DFT results

Q: What does HSE06+D3 give for a nanosheet of monoclinic Sb₂AsS₂ (space group C2/m) (2-layer stack)?
A: The ionisation energy is 4.73 eV.

Q: What does r2SCAN+SOC give for the (100) surface of SrV3O8 (space group C2/m) (4.3 Å film)?
A: The ionisation energy is 6.02 eV.

Task: estimate the r2SCAN result for the (100) surface of In3PAs2 (space group Imm2) (6.4 Å film).
Answer: ionisation energy 5.22 eV

Q: What does PBEsol give for the rhombohedral cesium potassium mercury antimonide Cs₂K₂HgSb₂ (11-20) surface (space group R-3m) (film thickness 9.1 Å)?
A: The ionisation energy is 2.90 eV.

Task: estimate the vdW-DF-C09 result for the tetragonal NaBH₄ (001) surface (space group P4₂/nmc) (film thickness 11.6 Å).
Answer: ionisation energy 6.87 eV

Q: What does HSE12 give for the rhombohedral lithium calcium silver phosphide Li₂CaAg₂P₂ (10-11) surface (space group R-3m) (film thickness 7.3 Å) (remark: doubtful: this k-mesh is coarse for a metal)?
A: The ionisation energy is 3.74 eV.

Q: What does HSE06 give for the hexagonal potassium telluride KTe (11-20) surface (space group P6₃/mmc) (film thickness 13.9 Å)?
A: The ionisation energy is 4.30 eV.

Q: What does HISS+SOC give for the rhombohedral sodium silver fluoride NaAgF₂ (010) surface (space group R-3m) (film thickness 9.8 Å)?
A: The ionisation energy is 7.03 eV.